DFT results

1. first TS of the aqueous Ti(OH)2F-OTi(OH)3 + HCl reaction (Ti-O bond breaking, cluster model of TiO2), 3 further explicit waters, etchant at 1 mol/L, its parts already together, a path on which the metal first binds the new group; at this point: Ti-Cl forms: ωB97M-V/SMD//B3LYP-D4 WBI of the Ti–O bond to the leaving group 0.63, Wiberg bond index (WBI) for the incipient Ti–Cl bond 0.10
2. the first transition state in the aqueous cleavage of the Ti-O bond of Ti(OH)3-OTi(OH)3 (a cluster model of TiO2) by F⁻, no further explicit waters, etchant at 1 mol/L, a path on which the metal first binds the new group; at this point: Ti-F forms: ωB97M-V/SMD//B3LYP-D4 WBI of the Ti–O bond to the leaving group 0.94, IAO-derived charge of the titanium center 1.51 e, leaving O atom charge (IAO) -0.78 e, Wiberg bond index (WBI) for the incipient Ti–F bond 0.08